Simulation summary

B2GP-PLYP-D3(BJ)//ωB97X-D3(BJ) run on gas-phase dissociative ionization e⁻ + SnMe2Br2 → SnMe2Br⁺ + Br + 2 e⁻ (remark: not checked against measurements) finished: reaction threshold energy from thermochemistry at 0 K = 10.35 eV
ωB97M-V//ωB97X-D3(BJ) run on gas-phase dissociative ionization e⁻ + Ge(hmds) → Ge + hmds⁺ (rearranged) + 2 e⁻, hmds: bis(trimethylsilyl)amido (remark: not checked against measurements; an atom's spin-orbit lowering may be too small) finished: reaction threshold energy from thermochemistry at 0 K = 9.30 eV
r2SCAN-D4//ωB97X-D3(BJ) run on gas-phase ion-pair formation e⁻ + P(tBu)Cl2 → PCl2⁻ + tBu⁺ + e⁻ (remark: not checked against measurements) finished: reaction threshold energy from thermochemistry at 0 K = 7.75 eV
r2SCAN-D4//ωB97X-D3(BJ) run on the gas-phase dissociative ionization e⁻ + VO(NH2)3 → VO(NH2)2 + NH2⁺ + 2 e⁻ (remark: not checked against measurements) finished: reaction threshold energy from thermochemistry at 0 K = 14.30 eV
r2SCAN-D4//ωB97X-D3(BJ) run on gas-phase dissociative electron attachment e⁻ + InH2(SiMe3) → InH2⁻ + SiMe3 (remark: not checked against measurements) finished: reaction threshold energy from thermochemistry at 0 K = 1.14 eV
ωB97M-V//ωB97X-D3(BJ) run on the gas-phase dissociative ionization e⁻ + GaH(AsH3) → GaH + AsH3⁺ + 2 e⁻ (remark: not checked against measurements) finished: reaction threshold energy from thermochemistry at 0 K = 9.86 eV
r2SCAN-D4//ωB97X-D3(BJ) run on the gas-phase dissociative electron attachment e⁻ + Fe(PF3)2 → Fe(PF3) + PF3⁻ (remark: not checked against measurements; a ground state's spin is unsure) finished: reaction threshold energy from thermochemistry at 0 K = 1.64 eV
B2GP-PLYP-D3(BJ)//ωB97X-D3(BJ) run on the gas-phase dissociative ionization e⁻ + MoCl(OMe) → MoCl⁺ + OCH3 + 2 e⁻ (remark: not checked against measurements) finished: reaction threshold energy from thermochemistry at 0 K = 11.70 eV
r2SCAN-D4//ωB97X-D3(BJ) run on the gas-phase dissociative electron attachment e⁻ + nBuSH → nBu⁻ + SH, parent molecule: 1-butanethiol (remark: not checked against measurements) finished: reaction threshold energy from thermochemistry at 0 K = 3.08 eV
ωB97M-V//ωB97X-D3(BJ) run on reaction GaH₃(C₂H₄)(g) + e⁻ → GaH₃(g) + C₂H₄⁺(g) + 2e⁻ (remark: not checked against measurements) finished: reaction threshold energy from thermochemistry at 0 K = 10.57 eV
r2SCAN-D4//ωB97X-D3(BJ) run on dissociative electron attachment to gas-phase YCl₃(PH₃) yielding Cl⁻ and YCl₂(PH₃) (remark: not checked against measurements) finished: reaction threshold energy from thermochemistry at 0 K = 2.02 eV
B2GP-PLYP-D3(BJ)//ωB97X-D3(BJ) run on gas-phase electron–SiHF₂I collision process yielding the SiHFI⁺ fragment ion, a neutral F atom and 2 free electrons (remark: not checked against measurements) finished: reaction threshold energy from thermochemistry at 0 K = 14.28 eV
r2SCAN-D4//ωB97X-D3(BJ) run on gas-phase electron–SF₅Br collision process yielding the SF₅⁺ fragment ion, a neutral Br atom and 2 free electrons (remark: not checked against measurements) finished: reaction threshold energy from thermochemistry at 0 K = 11.62 eV
ωB97M-V//ωB97X-D3(BJ) run on gas-phase dissociative electron attachment e⁻ + YMe3 → YMe2 + CH3⁻ (remark: not checked against measurements) finished: reaction threshold energy from thermochemistry at 0 K = 2.83 eV
PBE0-D3(BJ)//ωB97X-D3(BJ) run on TaHCl₃ + Cl⁺ + 2e⁻ channel in the electron ionization of gas-phase TaHCl₄ (remark: not checked against measurements) finished: reaction threshold energy from thermochemistry at 0 K = 16.97 eV
PBE0-D3(BJ)//ωB97X-D3(BJ) run on gas-phase DEA reaction TeHCl + e⁻ → TeH⁻ + Cl (remark: not checked against measurements) finished: reaction threshold energy from thermochemistry at 0 K = 0.53 eV
ωB97M-V//ωB97X-D3(BJ) run on gas-phase ion-pair formation e⁻ + GaMe2(OSiH3) → GaMe(OSiH3)⁺ + CH3⁻ + e⁻ (remark: not checked against measurements) finished: reaction threshold energy from thermochemistry at 0 K = 9.76 eV
r2SCAN-D4//ωB97X-D3(BJ) run on reaction FeI₂(CO)₄(g) + e⁻ → FeI₂(CO)₃(g) + CO⁺(g) + 2e⁻ (remark: not checked against measurements; a ground state's spin is unsure) finished: reaction threshold energy from thermochemistry at 0 K = 15.38 eV
ωB97M-V//ωB97X-D3(BJ) run on the gas-phase dissociative electron attachment e⁻ + GaMe(CF3) → Ga(CF3) + CH3⁻ (remark: not checked against measurements) finished: reaction threshold energy from thermochemistry at 0 K = 1.22 eV
ωB97M-V//ωB97X-D3(BJ) run on the gas-phase ion-pair formation e⁻ + PhPO3H2 → C6H6O2P⁺ (SMILES O=[P](O)c1ccccc1) + OH⁻ + e⁻, parent molecule: phenylphosphonic acid (remark: not checked against measurements) finished: reaction threshold energy from thermochemistry at 0 K = 10.21 eV
r2SCAN-D4//ωB97X-D3(BJ) run on reaction Co(CO)₂(NO)(g) + e⁻ → Co(CO)(NO)⁻(g) + CO⁺(g) + e⁻ (remark: not checked against measurements) finished: reaction threshold energy from thermochemistry at 0 K = 14.18 eV
PBE0-D3(BJ)//ωB97X-D3(BJ) run on AlH + Br⁺ + 2e⁻ channel in the electron ionization of gas-phase AlHBr (remark: not checked against measurements) finished: reaction threshold energy from thermochemistry at 0 K = 14.87 eV
CCSD(T)//ωB97X-D3(BJ) run on gas-phase dissociative ionization e⁻ + LaCl2(OMe) → LaCl2 + OCH3⁺ (rearranged) + 2 e⁻ (remark: not checked against measurements) finished: reaction threshold energy from thermochemistry at 0 K = 12.22 eV
ωB97M-V//ωB97X-D3(BJ) run on the gas-phase dissociative ionization e⁻ + AsO(OH) → AsO + OH⁺ + 2 e⁻ (remark: not checked against measurements) finished: reaction threshold energy from thermochemistry at 0 K = 16.92 eV
r2SCAN-D4//ωB97X-D3(BJ) run on the gas-phase dissociative ionization e⁻ + H2NO → NH2 + O⁺ + 2 e⁻ (remark: not checked against measurements) finished: reaction threshold energy from thermochemistry at 0 K = 17.61 eV
r2SCAN-D4//ωB97X-D3(BJ) run on the gas-phase ion-pair formation e⁻ + AsH(vinyl) → As(vinyl)⁺ + H⁻ + e⁻ (remark: not checked against measurements) finished: reaction threshold energy from thermochemistry at 0 K = 10.61 eV
ωB97M-V//ωB97X-D3(BJ) run on gas-phase dissociative electron attachment e⁻ + Hdmamp → (CH3)2NCHC(CH3)2OH + H⁻, parent molecule: 1-dimethylamino-2-methyl-2-propanol (remark: not checked against measurements) finished: reaction threshold energy from thermochemistry at 0 K = 3.13 eV
PBE0-D3(BJ)//ωB97X-D3(BJ) run on the gas-phase ion-pair formation e⁻ + Hf(iPr)Cl3 → Hf(iPr)Cl2⁺ (rearranged) + Cl⁻ + e⁻ (remark: not checked against measurements) finished: reaction threshold energy from thermochemistry at 0 K = 8.43 eV
ωB97M-V//ωB97X-D3(BJ) run on reaction BH(OH)₂(g) + e⁻ → BH(OH)(g) + OH⁺(g) + 2e⁻ (remark: not checked against measurements) finished: reaction threshold energy from thermochemistry at 0 K = 19.38 eV
ωB97M-V//ωB97X-D3(BJ) run on CF₂BrCF₂ + Br⁺ + 2e⁻ channel in the electron ionization of gas-phase CF₂BrCF₂Br, parent molecule: 1,2-dibromotetrafluoroethane finished: reaction threshold energy from thermochemistry at 0 K = 14.53 eV
ωB97M-V//ωB97X-D3(BJ) run on polar dissociation of an isolated TaOCl molecule to TaCl⁺ and O⁻ by electron impact (remark: not checked against measurements; a ground state's spin is unsure; spin-contaminated; lacks the spin-orbit correction) finished: reaction threshold energy from thermochemistry at 0 K = 13.81 eV
B2GP-PLYP-D3(BJ)//ωB97X-D3(BJ) run on the gas-phase dissociative ionization e⁻ + Me2O → OCH3 + CH3⁺ + 2 e⁻, parent molecule: dimethyl ether (remark: this method's mean absolute error is over its lab check's limit) finished: reaction threshold energy from thermochemistry at 0 K = 13.22 eV